Computed values

V4Pd [Fmmm], (100) surface, 10.7 Å film by HSEsol => work function 3.95 eV
rhenium ditelluride [Pa-3], (001) surface, 9.8 Å film by DFT-PBEsol => work function 4.57 eV
Ba2LaRhO6 [Fm-3m], (110) surface, 12.0 Å film by BLYP => work function 3.40 eV
Sr6SiSn2 [P-62m], (10-10) surface, 14.9 Å film by DFT-HSE06 => work function 2.30 eV
Sc2NiIn [P4/mmm], (110) surface, 11.2 Å film by DFT-r2SCAN => work function 3.78 eV
BaSr2Zn [P4mm], (110) surface, 8.5 Å film by vdW-DF-cx => work function 1.01 eV
ErRu2Si2 [I4/mmm], (100) surface, 6.2 Å film by DFT-PBEsol => work function 4.35 eV
Y6Rh5Pd [Cmmm], (010) surface, 21.5 Å film by DFT-PBEsol => work function 3.55 eV
AgCu3Ni2Sn2 [R-3m], (11-20) surface, 4.3 Å film by DFT-HSE06 (remark: doubtful) => work function 4.43 eV
Nb2RuTe4, (110) film, about 11 Å thick (on the ordered crystal's own axes), with Se for the outermost Te by DFT-PBEsol => work function 4.67 eV
ZrSnS2Se2 [Cm], atomically thin sheet, 2 layers by rev-vdW-DF2 (remark: doubtful) => work function 6.26 eV
LaHfRh2 [P4/mmm], (110) surface, 6.9 Å film by HSEsol => work function 3.31 eV
RhPt3 [Pm-3m], (111) surface, 6.7 Å film by r2SCAN+SOC => work function 5.61 eV
Nb5Ni [Cmmm], (010) surface, 13.2 Å film by DFT-r2SCAN => work function 4.54 eV
α-Sr2VO4 [I4/mmm], (100) surface, 9.4 Å film by HSE12s => work function 3.32 eV
Nb2WS4Se2, Sb_Se defect in a sheet, 1 in 8 by DFT-r2SCAN (remark: doubtful) => work function 5.93 eV